1. goethite (iron oxyhydroxide) in #62, at 600 K: r²SCAN+U κ<sub>lat</sub> (a axis) 4.6 W/(m K), b-direction phonon thermal conductivity k<sub>ph</sub> 9.1 W/(m K), lattice thermal conductivity along the c axis 5.2 W/(m K)
2. cadmium zinc selenide (CdZn<sub>2</sub>Se<sub>3</sub>) in #9: r²SCAN+rVV10 and r²SCAN elastic stiffness constant C<sub>11</sub> 101 GPa, elastic stiffness constant C<sub>12</sub> 48.1 GPa, elastic stiffness constant C<sub>13</sub> 40.1 GPa, elastic stiffness constant C<sub>22</sub> 102 GPa, elastic stiffness constant C<sub>23</sub> 40.8 GPa, elastic stiffness constant C<sub>33</sub> 105 GPa
3. titanium iron silicide (TiFe<sub>4</sub>Si<sub>3</sub>) in #123, holes: r²SCAN+SOC (remark: The undoped crystal's own electrons and holes change the coefficient by 10 μV/K or more up to 10¹⁹ per cm³ at 300 K, up to 10²⁰ at 600 K and up to 10²⁰ at 900 K, and the second set's often at heavier doping and lower temperature too. Those values hang on the gap, and on giving electrons and holes the same relaxation time. HSE06 gives these bands a gap of 1.10 eV) Seebeck coefficient S at T = 900 K and doping concentration 1e+18 cm⁻³ 129 μV K⁻¹, Seebeck coefficient S at T = 900 K and doping concentration 1e+19 cm⁻³ 131 μV K⁻¹, Seebeck coefficient S at T = 900 K and doping concentration 1e+20 cm⁻³ 142 μV K⁻¹, Seebeck coefficient S at T = 900 K and doping concentration 1e+21 cm⁻³ 91 μV K⁻¹
4. magnesium chromate (MgCrO<sub>4</sub>) in #63, electrons: r²SCAN+SOC maximum power factor per unit relaxation time (PF/τ) at room temperature 12 ×10¹⁰ W/(m K² s), maximum power factor per unit relaxation time (PF/τ) at 600 K 26 ×10¹⁰ W/(m K² s), maximum power factor per unit relaxation time (PF/τ) at 900 K 31 ×10¹⁰ W/(m K² s)